Calculated properties

AlSb (No. 216), Al PKA, T = 0 K, N = 144 atoms, CN = 4 (Sb), PKA direction [0.27 -0.77 1], 48° off the PKA→Sb bond vector, impact parameter b = 1.1 Å to Al 4.2 Å ahead
functional: r²SCAN molecular dynamics
remark: not checked against measurements; from the kinematics of one head-on collision with a free atom
E_min of H ions to transfer E_d (any surviving defect): 68.6 eV
E_min of He ions to transfer E_d (any surviving defect): 21.2 eV
E_min of B ions to transfer E_d (any surviving defect): 11.7 eV
E_min of F ions to transfer E_d (any surviving defect): 9.82 eV
E_min of Ar ions to transfer E_d (any surviving defect): 9.89 eV
E_min of As ions to transfer E_d (any surviving defect): 12.2 eV